Within r²SCAN, the (Cu_i–C_O) defect complex in monoclinic HfO2 (remark: the host may rearrange around C_O–Cu_i(+4); a level of C_O–Cu_i may be missing) is found to have a complex binding energy ((C_O–Cu_i)⁴⁺ from C_O³⁺ + Cu_i⁺, isolated defects minus complex) of 0.11 eV.